DFT results

## MoSSe3V (P3m1, no. 156), +2% biaxial strain in (0001), no Poisson relaxation
r²SCAN+rVV10 results
net magnetic moment μ: 0.2 μB/atom